Simulation summary

Within PBE+D3(BJ), the (010) surface of Al2O3 (Pnnm) (19.4 Å film) (remark: doubtful: it includes the strain energy of another functional's geometry) is found to have a surface energy of 1.83 J/m2. When Al2O3 (phase not stated) is measured, the mean surface energy is 0.905 J/m² (polycrystal).
Within SevenNet-l3i5 (machine-learned potential), the (001) surface of sylvite (potassium chloride) (18.7 Å thick film) is found to have a surface energy of 0.11 J/m2. Experiment gives it a surface energy of 0.11 J/m² (single crystal, (001) face, 298 K, in air, cleavage).
Within DFT-PBE, the (110) surface of half-Heusler LuPtBi (9.4 Å thick film) is found to have a surface energy of 0.99 J/m2.
The (100) surface of rammelsbergite (nickel diarsenide) (Pnnm) (9.5 Å thick film) was studied in DFT-PBEsol, where its surface energy equals 1.45 J/m2.
Within PBE+D3, the (110) surface of In2Si2O7 (C2/m) (10.5 Å film) (remark: doubtful: it includes the strain energy of another functional's geometry) is found to have a surface energy of 1.09 J/m2.
The (111) surface of Cu3Au-type HfRh3 (9.0 Å thick film) was studied in DFT-r2SCAN, where its surface energy equals 2.31 J/m2.
Within DFT (LDA), the (110) surface of zinc-blende GaN (F-43m) (6.4 Å film) (remark: doubtful: it includes the strain energy of another functional's geometry) is found to have a surface energy of 2.17 J/m2.
The (001) surface of rock salt zirconium carbide (Fm-3m) (4.7 Å thick film) was studied in PET-OMat-S (machine-learned potential), where its surface energy equals 1.60 J/m2. In experiments on ZrC (Fm-3m), the mean surface energy is 0.9 J/m².